Computed values

Task: estimate the DD-RSH-CAM result for Au on Si's site in 3C-SiC in F-43m.
Answer: spectral width of the emission at room temperature (e⁻ capture, initial q = +1) 0.34 eV